Pd₁₂CaB₄ [Im3̄] was studied in r2SCAN meta-GGA, where its imaginary part of the interband dielectric function at 3 eV equals 11 and its imaginary part of the interband dielectric function at 5 eV equals 8.6.

MoInO₄ [C2/c] was studied in r2SCAN+U, where its total magnetic moment per atom equals 0.00 μ_B/atom.